We ran r2SCAN on r2SCAN+rVV10 geometries on an N atom (in H3N2; bonded to H and N, and to 2 In of the surface) of the adsorbed product of the step OH* + N2H4 → NHNH2* + H2O on hydroxylated bixbyite In2O3(111), with 3.4 bridging OH per nm² (coverage 0.56 per nm²) (remark: the product may have lower forms) and found that its atoms-in-molecules (AIM) charge on N in the ground state is -0.88 e, its Bader charge on N in the core-hole state, including the charge of the hole is -0.86 e and its Bader electrons gained by the adsorbate upon core-hole creation (overestimates the charge transfer) is 0.38. When CH3CO(ads) → CH3C(ads) + O(ads) on the Ir(100) surface is calculated with harmonic transition-state theory on optB88-vdW//rev-vdW-DF2 (remark: the same calculation in rev-vdW-DF2 missed its lab check on barriers), the base-10 logarithm of the forward reaction rate constant in s⁻¹ at 200 °C is 7.7, the base-10 logarithm of the forward reaction rate constant in s⁻¹ at 300 °C is 8.7, the base-10 logarithm of the forward reaction rate constant in s⁻¹ at 400 °C is 9.4 and the common logarithm of the rate constant of the back reaction in s⁻¹ per site, at 300 °C and unit coverages is 6.8.